{"formula": "aminated m-HfO2(001) with 3.8 bridging NH2/nm² and 3.8 bridging OH/nm²", "case": "C atom (in C4F5; bonded to 2 F and C; C-F 1.32 Å, C-C 1.33 Å) of reacted hexafluorobutadiene (split into C4F5 (on O) and F (on Hf)), coverage 0.95 per nm²", "xc": "r2SCAN on r2SCAN+rVV10 geometries", "remark": "the surface is metastable, as it has a lower form; other products may be lower; less sure, as electrons probably drifted into a level that the hole pulls down", "QTAIM charge of C in the presence of the core hole, including the hole's charge [e]": 0.25, "extra electrons in the adsorbate's Bader volumes with the core hole relative to the ground state (overestimate of charge transfer)": 0.17}
{"formula": "α-cristobalite SiO2(101) slab terminated by 2.4 Me3SiO and 2.4 OH groups per nm² of surface", "case": "C atom (in a molecule with no bond to the surface; bonded to 3 H and C; 0.5 Å below the adsorbate-free surface's top heavy atom) of intact adsorbed Hf(MeCp)2Me(OMe), coverage 0.61 per nm²", "xc": "r2SCAN on r2SCAN+rVV10 geometries", "remark": "one of several forms of this termination", "Bader atomic charge q(C) in the electronic ground state [e]": 0.03, "QTAIM charge of C in the presence of the core hole, including the hole's charge [e]": -1.12, "extra electrons in the adsorbate's Bader volumes with the core hole relative to the ground state (overestimate of charge transfer)": 0.04}
{"formula": "4H-silicon carbide", "case": "F on the C site complexed with Ga on the Si site, 4H polytype, charge +2, on the Si site with 4 C at 1.89 to 1.90 Å and the C site with 4 Si at 1.89 Å", "xc": "r²SCAN", "2-atom average of the C net atomic charge (Bader) at 3.2 Å from the defect center [e]": -2.76, "q_Bader(C) for one atom 3.3 Å from the defect center [e]": -2.78, "q_Bader(C) for one atom 3.4 Å from the defect center [e]": -2.78, "2-atom average of the Si net atomic charge (Bader) at 3.6 Å from the defect center [e]": 2.79, "2-atom average of the Si net atomic charge (Bader) at 3.9 Å from the defect center [e]": 2.76, "2-atom average of the C net atomic charge (Bader) at 3.9 Å from the defect center [e]": -2.77}
{"formula": "Cl–Si(111) (one Si–Cl bond per top-layer atom)", "case": "C atom (in C4H10AlO; bonded to 3 H and Al) of reacted AlMe2(OiPr) (split into C4H10AlClO (with Cl from the slab, with no bond to the surface) and CH3 (on Si)), coverage 0.87 per nm²", "xc": "r2SCAN on r2SCAN+rVV10 geometries", "remark": "other products may be lower", "Bader atomic charge q(C) in the electronic ground state [e]": -0.75, "QTAIM charge of C in the presence of the core hole, including the hole's charge [e]": -1.39, "extra electrons in the adsorbate's Bader volumes with the core hole relative to the ground state (overestimate of charge transfer)": 0.12}
{"formula": "Si0.5Ge0.5(100)-(2×1), with one Cl on each dimer atom", "case": "C atom (in C2H5Zn; bonded to 2 H, C and Zn) of reacted ZnEt2 (split into C2H5ClZn (with Cl from the slab, on Cl) and C2H5 (on Ge)), coverage 0.82 per nm²", "xc": "r2SCAN on r2SCAN+rVV10 geometries", "remark": "one random arrangement of the alloy; other products may be lower", "Bader atomic charge q(C) in the electronic ground state [e]": -0.35, "QTAIM charge of C in the presence of the core hole, including the hole's charge [e]": -1.14, "extra electrons in the adsorbate's Bader volumes with the core hole relative to the ground state (overestimate of charge transfer)": 0.23}
{"formula": "clean C54-TiSi2(001)", "case": "C atom (bonded to H and 2 C; one of 4 alike) of intact adsorbed RuCp2, coverage 0.64 per nm²", "xc": "r2SCAN on r2SCAN+rVV10 geometries", "remark": "the thin slab distorts; the surface is metastable, as it has a lower form; partly dissociated, with a bond stretched by over 18%; a bond of the surface opens", "Bader atomic charge q(C) in the electronic ground state [e]": -0.21, "extra electrons in the adsorbate's Bader volumes with the core hole relative to the ground state (overestimate of charge transfer)": 0.62, "initial-state ΔBE(C 1s) range across like atoms (max − min) [eV]": 0.51}
{"formula": "bare TiN(100)", "case": "C atom (in C4H12NSi; bonded to 2 H, N and C; one of 2 alike) of the adsorbed product of the step SiH2(NEt2)2 → SiH2(NEt2)* + NEt2*, coverage 0.86 per nm²", "xc": "r2SCAN on r2SCAN+rVV10 geometries", "remark": "the program warned about the relaxation's electronic state; the product may have lower forms", "Bader atomic charge q(C) in the electronic ground state [e]": 0.35, "initial-state ΔBE(C 1s) range across like atoms (max − min) [eV]": 0.18}
{"formula": "bare, unpassivated (10-10) AlN", "case": "C atom (in C6O5W; bonded to O and W; one of 4 alike) of reacted W(CO)6 (split into C6O5W (on Al and N) and O (on Al)), coverage 1.08 per nm²", "xc": "r2SCAN on r2SCAN+rVV10 geometries", "remark": "other products may be lower", "Bader atomic charge q(C) in the electronic ground state [e]": 0.90, "initial-state ΔBE(C 1s) range across like atoms (max − min) [eV]": 0.67}
{"formula": "fluorinated w-ZnO(10-10), 11.9 F nm⁻²", "case": "C atom (bonded to 3 H and Si; one of 3 alike) of intact adsorbed SiMe3Cl, coverage 0.75 per nm²", "xc": "r2SCAN on r2SCAN+rVV10 geometries", "remark": "the surface is metastable, as it has a lower form; at best metastable, as a reacted form is lower; a bond of the surface opens", "Bader atomic charge q(C) in the electronic ground state [e]": -0.81, "QTAIM charge of C in the presence of the core hole, including the hole's charge [e]": -1.42, "extra electrons in the adsorbate's Bader volumes with the core hole relative to the ground state (overestimate of charge transfer)": 0.07, "initial-state ΔBE(C 1s) range across like atoms (max − min) [eV]": 0.21}
{"formula": "bare NiSi(010), in the setting Pnma, whose b is the shortest axis", "case": "C atom (bonded to O and Co, and to Ni of the surface) of intact adsorbed CoCp(CO)2, coverage 0.89 per nm²", "xc": "r2SCAN on r2SCAN+rVV10 geometries", "remark": "the thin slab distorts; the surface is metastable, as it has a lower form; partly dissociated, with a bond stretched by over 18%", "QTAIM charge of C in the presence of the core hole, including the hole's charge [e]": 0.20}
{"formula": "O(2×2)/Ru(0001) surface with hcp-site O at 1/4 ML coverage", "case": "C atom (in C8H20N2Si; bonded to 2 H, N and C; C-N 1.50 Å, C-C 1.52 Å; one of 2 alike) of reacted SiH2(NEt2)2 (split into C8H20N2Si (on O and Ru) and 2 × H (on Ru)), coverage 0.57 per nm²", "xc": "r2SCAN on r2SCAN+rVV10 geometries", "remark": "other products may be lower", "Bader atomic charge q(C) in the electronic ground state [e]": 0.33, "QTAIM charge of C in the presence of the core hole, including the hole's charge [e]": -0.78, "extra electrons in the adsorbate's Bader volumes with the core hole relative to the ground state (overestimate of charge transfer)": 0.43, "initial-state ΔBE(C 1s) range across like atoms (max − min) [eV]": 0.45}
{"formula": "OH-terminated m-ZrO2(-111) (4.5 bridging OH nm⁻²)", "case": "C atom (bonded to 2 H, O and C; one of 3 alike) of intact adsorbed (3-aminopropyl)triethoxysilane, coverage 0.75 per nm²", "xc": "r2SCAN on r2SCAN+rVV10 geometries", "remark": "a bond of the surface opens", "Bader atomic charge q(C) in the electronic ground state [e]": 0.58, "QTAIM charge of C in the presence of the core hole, including the hole's charge [e]": -0.56, "extra electrons in the adsorbate's Bader volumes with the core hole relative to the ground state (overestimate of charge transfer)": 0.08, "initial-state ΔBE(C 1s) range across like atoms (max − min) [eV]": 0.33}
{"formula": "hydroxylated α-Al2O3(0001), with 15.3 bridging OH per nm²", "case": "C atom (in C10H14IrO4; bonded to H and 2 C; C-C 1.40 Å) of the adsorbed product of the step O-H* + Ir(acac)3 → O-Ir(acac)2* + Hacac, coverage 0.73 per nm²", "xc": "r2SCAN on r2SCAN+rVV10 geometries", "remark": "the product may have lower forms", "Bader atomic charge q(C) in the electronic ground state [e]": 0.07}
{"formula": "clean anatase TiO2(101)", "case": "C atom (in C4F6; bonded to F and 2 C; one of 2 alike) of reacted hexafluorobutadiene (rearranged), coverage 0.86 per nm²", "xc": "r2SCAN on r2SCAN+rVV10 geometries", "remark": "other products may be lower", "Bader atomic charge q(C) in the electronic ground state [e]": 0.69, "QTAIM charge of C in the presence of the core hole, including the hole's charge [e]": -0.37, "extra electrons in the adsorbate's Bader volumes with the core hole relative to the ground state (overestimate of charge transfer)": 0.08}
{"formula": "bare InAs(110)", "case": "C atom (in CH3; bonded to 3 H, and to In of the surface) of the adsorbed product of the step InMe3 → InMe2* + Me*, coverage 0.64 per nm²", "xc": "r2SCAN on r2SCAN+rVV10 geometries", "remark": "the product may have lower forms", "Bader atomic charge q(C) in the electronic ground state [e]": -0.42, "QTAIM charge of C in the presence of the core hole, including the hole's charge [e]": -1.20, "extra electrons in the adsorbate's Bader volumes with the core hole relative to the ground state (overestimate of charge transfer)": 0.42}
{"formula": "hydroxylated β-Ga2O3(010) (5.8 terminal OH/nm², 5.8 bridging OH/nm²)", "case": "C atom (in C9H21O3Ti; bonded to H, O and 2 C; C-O 1.41 Å, C-C 1.52 Å) of the adsorbed product of the step O-H* + Ti(OiPr)4 → O-Ti(OiPr)3* + iPrOH, coverage 0.73 per nm²", "xc": "r2SCAN on r2SCAN+rVV10 geometries", "remark": "the product may have lower forms", "Bader atomic charge q(C) in the electronic ground state [e]": 0.57, "QTAIM charge of C in the presence of the core hole, including the hole's charge [e]": -0.53, "extra electrons in the adsorbate's Bader volumes with the core hole relative to the ground state (overestimate of charge transfer)": 0.16}
{"formula": "bare a-InGaZnO4", "case": "C atom (in C2H6N; bonded to 3 H and N; C-N 1.48 Å; one of 2 alike) of the adsorbed product of the step Hf(NMe2)3* → Hf(NMe2)2* + NMe2* (earlier: Hf(NMe2)4 dissociates at its bond to NMe2), coverage 0.86 per nm²", "xc": "r2SCAN on r2SCAN+rVV10 geometries", "remark": "one small patch, and a learned potential made the glass; the product may have lower forms", "Bader atomic charge q(C) in the electronic ground state [e]": 0.31, "QTAIM charge of C in the presence of the core hole, including the hole's charge [e]": -0.78, "extra electrons in the adsorbate's Bader volumes with the core hole relative to the ground state (overestimate of charge transfer)": 0.17, "initial-state ΔBE(C 1s) range across like atoms (max − min) [eV]": 0.14}